r2SCAN meta-GGA run on triuranium silicide in P42/mmc finished: density = 15.02 g/cm³, energy above competing phases = 267 meV/atom, cohesive energy = 5.26 eV/atom, states at Fermi level = 1.85 per eV per atom [expt.: U3Si (I4/mcm): density 15.6 g/cm³]
r2SCAN+rVV10 run on BiIr2O7 in Pmm2 finished: density = 9.80 g/cm³, energy above competing phases = 286 meV/atom, cohesive energy = 4.45 eV/atom, states at Fermi level = 0.12 per eV per atom
r2SCAN meta-GGA run on gold dioxide in P21/c finished: density = 11.26 g/cm³, cohesive energy = 2.90 eV/atom, states at Fermi level = 0.353 per eV per atom
r2SCAN meta-GGA run on Y5FeNi in Cc finished: density = 5.10 g/cm³, energy above competing phases = 89 meV/atom, cohesive energy = 4.31 eV/atom, states at Fermi level = 0.95 per eV per atom
r2SCAN meta-GGA run on Eu3Cu2Se4 in R-3m finished: density = 6.91 g/cm³, energy above competing phases = 63 meV/atom, cohesive energy = 4.29 eV/atom, states at Fermi level = 0.13 per eV per atom
r2SCAN meta-GGA run on ordered Ta0.5Nb0.5SiN3 in P21/c finished: density = 5.81 g/cm³, energy above competing phases = 49 meV/atom, cohesive energy = 6.42 eV/atom
r2SCAN+rVV10 run on NiSi2S5 in I212121 finished: density = 2.80 g/cm³, energy above competing phases = 60 meV/atom, cohesive energy = 4.38 eV/atom
r2SCAN meta-GGA run on BaSn2O5 in P212121 finished: density = 6.39 g/cm³, energy above competing phases = 32 meV/atom, cohesive energy = 5.05 eV/atom
r2SCAN meta-GGA run on Mg2TaO4 in P3m1 finished: density = 6.13 g/cm³, energy above competing phases = 128 meV/atom, cohesive energy = 6.12 eV/atom
r2SCAN meta-GGA run on NbSn in P63/mmc finished: density = 7.61 g/cm³, cohesive energy = 4.60 eV/atom, states at Fermi level = 0.724 per eV per atom
r2SCAN+rVV10 run on MgWMo2Se6 in P-1 finished: density = 6.69 g/cm³, energy above competing phases = 128 meV/atom, cohesive energy = 4.55 eV/atom, states at Fermi level = 0.03 per eV per atom
r2SCAN meta-GGA run on Ba3ScRhBi4 in Cm finished: density = 7.31 g/cm³, energy above competing phases = 62 meV/atom, states at Fermi level = 0.29 per eV per atom
r2SCAN meta-GGA run on Ba2NbAs3 in Pnma, spin-restricted finished: density = 5.11 g/cm³, cohesive energy = 4.31 eV/atom
r2SCAN meta-GGA run on PtAu2O5 in P-1 finished: density = 9.62 g/cm³, energy above competing phases = 123 meV/atom, cohesive energy = 3.54 eV/atom, states at Fermi level = 0.28 per eV per atom
r2SCAN+U run on SrCuMn2O5 in P212121 finished: density = 5.42 g/cm³, energy above competing phases = 88 meV/atom
r2SCAN+rVV10 run on MoNSeO7 in P-1 finished: density = 3.59 g/cm³, energy above competing phases = 40 meV/atom, cohesive energy = 4.44 eV/atom